First-principles data

formula, space group, case, method, remark, result
Al5Mo, R-3c, "antisite disorder, long-range order parameter -0.01, where 1 is ordered and 0 random", r2SCAN on PBEsol geometries, "a cell changed shape, which a film might not allow", DOS at EF 0.45 states/(eV atom); energy per atom relative to the perfect crystal 0.173 eV atom⁻¹
Nb5B6, "Cmmm, orthorhombic", -, RPBE//rev-vdW-DF2, not checked against measurements, Gibbs free energy of formation at 200 °C (harmonic approximation) -0.779 eV atom⁻¹; Gibbs free energy of formation at 300 °C (harmonic approximation) -0.775 eV atom⁻¹; Gibbs free energy of formation at 400 °C (harmonic approximation) -0.771 eV atom⁻¹
"Ti/GaSe monolayer with one upper-face Se monovacancy (one Ti atom, no substrate)", -, -, HSE06+rVV10 on r2SCAN+rVV10 geometries, "not checked against measurements; may not be converged; a trap on the path costs more to leave; from below, a trap on the path costs more to leave; leaving the opening costs more", "top-to-bottom penetration barrier (Eb) from the as-landed adsorbed state 1.29 eV; penetration barrier from below, relative to the landing site 0.14 eV"
"slab model of the tetragonal Hf0.5Zr0.5O2 (110) surface (P42/nmc, free-standing, 6 cation layers)", -, "indexed on a 3.6 × 3.6 × 5.2 Å cell, Hf and Zr in alternate planes, 2×1 cell, bare, held to its symmetry", r2SCAN+rVV10, not checked against measurements; keeps its phase only while its symmetry is held, σ_surf along the 10.12 Å cell vector (tension-positive convention) 4.17 N/m; surface stress perpendicular to the 10.12 Å cell edge (tensile positive) 6.29 N/m; magnitude of the shear component of the surface stress along the 10.12 Å axis 0.02 N/m
"TiN(111) with a full O layer on the sites of the next N layer and one third of the O terminated by H, versus amorphous SiO2 (4.1 OH/nm²)", -, "initial uptake of Hf(NO3)4 with no inhibitor, precursor at 10 Pa", transition-state theory on optB88-vdW//r2SCAN+rVV10 (no better than guessing on published processes), "r2SCAN+rVV10 missed its lab check on sticking probabilities; first steps on ideal surfaces, not a film's selectivity; one patch of a glass that a learned potential made; the limits are for a further step that takes 1 s or no time; the slab has a lower form; this approach missed its lab check on selectivity; uptake on oxidised TiN is rough", "lower limit of the base-10 logarithm of the rate of uptake on oxidised TiN relative to that on SiO2 at 150 °C 0.0; log10 of the oxidized-TiN/SiO2 uptake rate ratio, upper limit, at 150 °C 1.5"
"a 5-atom Ir cluster on TiN(111), with a full layer of O in the places of the next N", -, lowest heaped or upright form, r2SCAN+rVV10, an idealized termination, "shortest intracluster Ir–Ir distance 2.33 Å; nearest-neighbor distance to a surface O atom 2.07 Å; Q_Bader of the cluster 0.84 e; Hirshfeld net spin population N↑ − N↓ of the cluster 3.2 μB; E_adh, frozen free-cluster reference (positive = bound) 4.27 eV"
AlO(a) → Al(a) + O(a) dissociation step on the Ru(0001) facet, -, -, harmonic transition-state theory on optB88-vdW//rev-vdW-DF2, the same calculation in rev-vdW-DF2 missed its lab check on barriers, "log10(kf/s⁻¹) at 200 °C 8.4; log10(kf/s⁻¹) at 300 °C 9.1; log10(kf/s⁻¹) at 400 °C 9.6; log10 of the reverse rate constant in s⁻¹ at 300 °C, per site at unit coverages 8.4"
gas-phase reaction Si(NMe2)3(NEt2) → Si(NHEt)(NMe2)3 + C2H4, -, -, transition-state theory on ωB97M-V//PBE0-D3(BJ), not checked against measurements, log10 k∞ (s⁻¹) at 200 °C -18.7; log10 k∞ (s⁻¹) at 300 °C -13.1; log10 k∞ (s⁻¹) at 400 °C -9.2
clean Cu(111) surface, -, "reaction HfCp(NMe2)3 → C11H22HfN3* + H* (by C-H scission; HfCp(NMe2)3 = (cyclopentadienyl)tris(dimethylamido)hafnium) at a full inhibitor layer of pyridine (bound by pyridine → C5H4N* + ½ H2; 4.7 per nm²), 1.48 nm² cell", r2SCAN+rVV10, "not checked against measurements; the inhibitors move aside, over an unknown barrier", "ETS relative to the separated reactants 2.04 eV; activation barrier from the adsorbed state 2.69 eV; inhibitor-induced shift in transition-state energy (inhibited minus uninhibited surface, each at its best site) 2.68 eV"
a-HfO2 with a surface OH coverage of 6.7 per nm², -, "reaction SiMe(NMe2)3 → SiMe(NMe2)2* + NMe2* (SiMe(NMe2)3 = tris(dimethylamino)(methyl)silane), 1.19 nm² cell", r2SCAN+rVV10, one patch of a glass that a learned potential made; other bonds change too, "length of the Si-O bond created by the reaction, measured in the product 1.64 Å; length of the N-Hf bond created by the reaction, measured in the product 2.18 Å"
single Ni adatom on α-cristobalite SiO2(101) with 4.9 single silanols per nm², -, unreacted with the surface, PBEsol, the same calculation in r2SCAN+rVV10 missed its lab check, energy required to remove the adatom from the surface to vacuum as a free atom 2.03 eV
AlMeCl2 adsorbed on bare NiAl(110), -, "coverage 1.08 per nm², intact", vdW-DF2, -, closest bonding distance of adsorbate Al to surface Ni 2.44 Å
6-layer stack of H-MoTe2 in AbA BcB CaC AbA BcB CaC stacking, -, "sites lettered from the bottom, anions in capitals", r2SCAN+rVV10, not checked against measurements, change in average atomic-site electrostatic potential from layer 4 to layer 5 (numbered from the bottom up) -53.4 mV; interlayer electron transfer from layer 4 up to layer 5 1.58 ×10¹² cm⁻²; change in average atomic-site electrostatic potential from layer 5 to layer 6 (numbered from the bottom up) -57.2 mV; interlayer electron transfer from layer 5 up to layer 6 1.64 ×10¹² cm⁻²
Cu substituting for Al at the Σ5 (310)[001] symmetric tilt grain boundary in CsCl-type IrAl, -, "substituting on the most compressed Al site, one solute atom per 0.85 nm²", r2SCAN, not checked against measurements, "solute binding energy relative to a substitutional site in bulk IrAl, negative if bound 0.93 eV"
m-ZrO2(-111) hydroxylated with 4.5 bridging OH nm⁻², -, "reaction O-H* + Ru(tmm)(CO)3 → O-Ru(CO)3(tmm·H)* (Ru(tmm)(CO)3 = tricarbonyl(trimethylenemethane)ruthenium) at a full inhibitor layer of butanethiol (bound by BuSH + OH* → C4H9S* + H2O; 3.0 per nm²), 1.33 nm² cell", HSE06-D3(BJ)//r2SCAN+rVV10, not checked against measurements; other bonds change too, reaction energy from the separated reactants to the adsorbed products 0.04 eV
reaction HI* + F* → HF* + I* on Rh(111), -, -, rev-vdW-DF2, not checked against measurements, reaction energy for separately adsorbed reactants and products -1.82 eV
diamond cubic silicon, -, "H_i–Pd_Si pair, charge 0, spin 1/2, about C1 symmetry, nucleus: Si with 4 Si at 2.35 to 2.36 Å, 3.85 Å from the atom with the most spin", HSE06, the isotropic part lacks core polarization, ²⁹Si principal hyperfine coupling constant (smallest in magnitude) -16.1 MHz; ²⁹Si principal hyperfine coupling constant (intermediate in magnitude) -16.5 MHz; ²⁹Si A-tensor eigenvalue of greatest magnitude -27.2 MHz
hexagonal La2O3, P-3m1, "vacancy of O, on the O site with 4 La neighbours at a mean 2.39 Å, net spin 0 μB at charge +2 and 1 μB at charge +1, in a metastable form at charge +1", r2SCAN, "such barriers missed their lab check, and real ones can be far lower", "activation barrier for capture of an electron at charge +2, Marcus model 0.01 eV"
"HfO2 in the tetragonal P42/nmc structure with Ba replacing 3.12% of the cations, charge-balanced by vacancies on 1.56% of the O sites", -, "clamped to the polar phase's (111) plane at -3% biaxial strain, in its own lowest orientation, one quasi-random Hf31BaO63 cell", PBEsol, "not checked against measurements; the tetragonal cell is distorted, and is tetragonal only on average", mean high-frequency relative permittivity 5.11
bixbyite In2O3, Ia-3, "interstitial Li, charge +1, no free-carrier scattering, 1e20 defects/cm³", r2SCAN + T-matrix and Boltzmann transport, this method missed its lab check on dopants that give free carriers; the defect's scattering is probably a little low, average rate of phonon scattering by defects at 0.5 THz from bond-stiffness changes alone 0.0095 ns⁻¹; average rate of phonon scattering by defects at 1 THz from bond-stiffness changes alone 0.16 ns⁻¹; average rate of phonon scattering by defects at 1.5 THz from bond-stiffness changes alone 0.93 ns⁻¹; average rate of phonon scattering by defects at 2 THz from bond-stiffness changes alone 3.6 ns⁻¹; average rate of phonon scattering by defects at 3 THz from bond-stiffness changes alone 43 ns⁻¹; average rate of phonon scattering by defects at 4 THz from bond-stiffness changes alone 51 ns⁻¹
VSi2, P6222, "antisite disorder, long-range order parameter 0.50, where 1 is ordered and 0 random", PBEsol, "the lattice partly rebuilt itself on relaxing; a cell changed shape, which a film might not allow", "root-mean-square displacement of atoms from their ideal lattice positions 0.43 Å; largest principal strain against the perfect crystal at equal volume (in any cell, uncertain by up to 2 points) 4.1 %"
an O vacancy holding one H in amorphous In-Ga-Zn oxide (In:Ga:Zn = 4:1:1), -, "mean over sites, Fermi level at the conduction band minimum, against ½O2 and ½H2", r2SCAN, "a learned potential made the glass; not checked against measurements; some of its traps are shallow in r2SCAN, and may ionise in a larger cell", formation energy in charge state -1 5.24 eV
gas-phase reaction Co(iPr-dad)2 → Co(iPr-dad) + iPr-dad, -, "iPr-dad: 1,4-diisopropyl-1,4-diazabutadiene", a collision-limit estimate on ωB97M-V//PBE0-D3(BJ) with Lindemann falloff, not checked against measurements; spin-contaminated; a ground state's spin is unsure, upper-limit log10 k (k in s⁻¹) at 300 °C with 100 Pa of N2 as bath gas -6.2
gaseous MoF2Cl4⁻, -, "doublet, anion of: tetrachlorodifluoromolybdenum", ωB97X-D3(BJ), -, r(Mo-F) (center to ligand) 1.831 Å; r(Mo-Cl) (center to ligand) 2.337 Å; minimum bond angle θ(Cl–Mo–Cl) 90 deg; maximum Cl-Mo-Cl angle 180 deg; Cl–Mo–F angle 90 deg; θ_F-Mo-F 180 deg
reaction H2* → 2 H* on Al-terminated θ-CuAl2(001) precovered with 2.7 (Cp) per nm², -, 1.83 nm² cell, harmonic transition-state theory on RPBE//rev-vdW-DF2, -, "log10(kf/s⁻¹) at 200 °C -3.0; log10(kf/s⁻¹) at 300 °C -0.6; log10(kf/s⁻¹) at 400 °C 1.0; log10 of the reverse rate constant in s⁻¹ at 300 °C, per site at unit coverages 3.3; log10 γ (reaction probability per gas-phase collision with the surface, no blocking by the layer, 300 °C) -14.1"
tetragonal (P42/nmc) Hf0.5Zr0.5O2 with In on 6.25% of the cation sites and Ta on 6.25% of the cation sites, -, "stress-free, one quasi-random Hf14Zr14In2Ta2O64 cell", HSE06, not checked against measurements, mean high-frequency relative permittivity 4.60
splitting of chemisorbed SiI2 into adsorbed SiI and an iodine adatom on Si-terminated MoSi2(112) with the tetragonal structure, -, -, harmonic transition-state theory on optB88-vdW//rev-vdW-DF2, the same calculation in rev-vdW-DF2 missed its lab check on barriers; a pose with a barely broken bond is lower, log10(kf/s⁻¹) at 200 °C 11.7; log10(kf/s⁻¹) at 300 °C 11.8; log10(kf/s⁻¹) at 400 °C 11.8
pre-reaction complex of the gas-phase ligand exchange IrCl(CO)3 + AlH3 → IrH(CO)3 + AlH2Cl, -, singlet, ωB97X-D3(BJ), -, r(Ir–Cl) of the scissile bond 2.31 Å; Ir-Cl Mayer bond order (bond broken by the reaction) 0.79; r(Al–H) of the scissile bond 1.60 Å; Al-H Mayer bond order (bond broken by the reaction) 0.93; iridium–hydrogen distance for the bond that the reaction forms 3.24 Å; Mayer bond index of the Ir-H bond that the reaction creates 0.00
CH2CNHCH2* dissociation to CH2CNHCH* + H* on the CoSi(100) surface exposing both Co and Si, -, -, RPBE//rev-vdW-DF2, not checked against measurements, reaction energy for separately adsorbed reactants and products 0.15 eV
Mo at an Ti site in a-Ru50Ti50, -, mean over sites, PBEsol on r2SCAN geometries, not checked against measurements; a learned potential made the glass; only 1 site gave a value; sites were chosen for an easy hop of the host's atom, migration barrier into a neighboring Ti vacancy 2.12 eV
"Br-doped ZnO (P63mc, 6.25% of O sites substituted, 2.6×10²¹ cm⁻³)", -, "periodic array of neutral dopants, at the undoped r2SCAN lattice, no spin-orbit coupling", r2SCAN, not checked against measurements, "EV(doped) − EV(undoped) with the host cores aligned 0.012 eV; Bloch spectral weight of the VB edge 81 %; projection of the VBM state onto Br 0.8 %; CBM energy of the doped crystal relative to the pristine CBM, after alignment at the host cores -0.023 eV; fraction of spectral weight preserved at the conduction band edge 92 %; Br character at the bottom of the conduction band 1.6 %"
"bare CoSi2(111), ending in a Si-Co-Si trilayer", -, "surface Co atom (bonded to H and 7 Si, and to C of the adsorbate; 0.4 Å below the adsorbate-free surface's top heavy atom) beside intact adsorbed MgCp2, coverage 0.91 per nm²", r2SCAN on r2SCAN+rVV10 geometries, "partly dissociated, with a bond stretched by over 18%", "ground-state QTAIM charge of Co -0.75 e; final-state partial charge on Co from Bader analysis, including the charge of the core hole -0.51 e"